| compound | symmetry | functional | result | experiment |
|---|---|---|---|---|
| Mn2Rb3Br2Cl5 | I4/mmm, No. 139 | r2SCAN+U+rVV10 | m_e* (∥ ab) 1.1 m_0; electron effective mass along the c axis 25 m_0 | - |
| GaO | Imm2 | r²SCAN | effective electron mass in the b direction 0.19 m_0; electron effective mass along the a axis 0.34 m_0; electron effective mass along the c axis 0.34 m_0 | - |
| Ni3Mo2Si Laves phase | - | r²SCAN | magnetization M 0.0 μB/atom | - |
| Zr4PdAu | Cmmm | r²SCAN | bare intraband plasma frequency ħω_p 3.74 eV; smallest eigenvalue of the unscreened plasma frequency tensor 3.58 eV; lowest bulk plasmon energy 13.55 eV; negative of the ratio of the real to the imaginary part of the permittivity at 633 nm 0.16; solar energy absorption of an opaque layer 39 %; visible light transmittance of a 10 nm film 18 % | - |
| RhCaF6 | C2/m, No. 12 | r2SCAN shifted to the HSE06 gap | static index of refraction (electronic only) 1.56; high-frequency relative permittivity 2.45; n at 589 nm 1.61; birefringence in the long-wavelength limit 0.058; birefringence at 589 nm 0.090; direct absorption onset at α = 1 μm⁻¹ 2.36 eV | - |
| AgMgCa3 | P2_1/m, No. 11 | r²SCAN | formation energy -0.1 eV per atom | - |
| roubaultite (Cu2U3O8(CO3)2(OH)2·4H2O) | - | r2SCAN+rVV10 | modulus of rigidity 24.6 GPa; Young's modulus (Y) 63.1 GPa; lateral contraction ratio ν 0.28; ρ 4.84 g/cm3; modulus of hydrostatic compression 44.1 GPa; universal elastic anisotropy index 2.9 | density 4.71 g/cm³ (roubaultite, calculated from unit cell, X-ray) |
| MgLuCsSe3 | Cmcm, No. 63 | r2SCAN+rVV10 | conduction-band effective mass 0.51 m_0 | - |
| CuYCaTe3 | Cmcm, No. 63 | r2SCAN with spin–orbit coupling | VB spin splitting 0.00 meV; coefficient α of the SOC-induced valence-band spin splitting 0.00 eV Å; magnitude of the conduction-band spin splitting 0.00 meV; spin-splitting strength α in the conduction band 0.00 eV Å | - |
| Sn5Ag3Ca2 | Cmc2_1, No. 36 | r²SCAN | density of states at the Fermi level with spin-orbit coupling 0.38 per eV per atom | - |
| Sn2Ni3Li3 | R3m, No. 160 | r²SCAN | average volume per atom 14 Å3/atom | - |
| C17H16OS | P-1, No. 2 | r2SCAN+rVV10 | energy offset between the first and second valence bands 0.03 eV | - |
| PuSc3S6 | P2_1/m, No. 11 | r²SCAN | formation energy -2.2 eV per atom | - |
| C4H10Cl2N10Zn | C2/c | r2SCAN+rVV10 | number of 3d electrons per zinc atom in filled states 10; VBM-referenced center of mass of the occupied Zn 3d partial DOS -5.41 eV; number of 2p electrons per carbon atom in filled states 2.2; VBM-referenced center of mass of the occupied C 2p partial DOS -6.25 eV; number of 2p electrons per nitrogen atom in filled states 3.7; VBM-referenced center of mass of the occupied N 2p partial DOS -5.19 eV | - |
| UHgTl2S4 | P2/m, No. 10 | r2SCAN+rVV10 | m*_h (5° off [101]) 0.71 m_0; m*_h (4° off [10−1]) 2.0 m_0; hole effective mass along the b axis 2.8 m_0 | - |
| CsK2O6 | P6/mmm, No. 191 | r²SCAN | valence-band hole effective mass within the ab plane 6.6 m_0; hole effective mass along c 6.7 m_0 | - |